DFT results

transition-state theory on rev-vdW-DF2//r2SCAN+rVV10 (no better than guessing on published processes) run on clean (110) surface of molybdenum in comparison with amorphous SiO2 bearing 4.1 OH per square nanometer, initial uptake of bis(cyclopentadienyl)dihydridomolybdenum after the inhibitor (dimethylamino)trimethylsilane (100 Pa; a layer with a one-molecule gap in each cell wherever it stays), gas-phase precursor at a pressure of 10 Pa (remark: this method missed its lab check on sticking probabilities; first steps on ideal surfaces, not a film's selectivity; one patch of a glass that a learned potential made; the slab has a lower form; this approach missed its lab check on selectivity; uptake on Mo(110) may be too high; uptake on SiO2 is rough) finished: log10 uptake rate on Mo(110) minus log10 uptake rate on SiO2 at 150 °C = 26.5, log10 uptake rate on Mo(110) minus log10 uptake rate on SiO2 at 250 °C = 22.3